Simulation summary

formula, space group, method, result, experiment
Ru2VIn, #225, HSE06, "calculated smallest direct band-gap energy Eg,dir 0.89 eV; crystallographic density Dx 10.46 g/cc; energy above the convex hull of competing phases 48 meV atom⁻¹", -
Sr2Ca2NF5, Immm, HSE06, "calculated smallest direct band-gap energy Eg,dir 3.29 eV; crystallographic density Dx 3.64 g/cc; energy above the convex hull of competing phases 61 meV atom⁻¹", -
cadmium tin diphosphide chalcopyrite, -, HSE06, "calculated smallest direct band-gap energy Eg,dir 1.17 eV; calculated E_gap with SO coupling 1.16 eV; crystallographic density Dx 4.77 g/cc; energy above the convex hull of competing phases -17 meV atom⁻¹", "band gap = 1.17 eV (chalcopyrite, direct, lowest interband transition A), band gap = 1.16 eV (chalcopyrite), density = 4.85 g/cm³ (chalcopyrite, 298 K, X-ray)"
KLiS, #129, HSE06, "calculated smallest direct band-gap energy Eg,dir 4.30 eV", -